First-principles data

PBEsol run on TiSSe, freestanding sheet, -2.4% biaxial strain in its plane finished: theoretical band-gap energy = 0.0 eV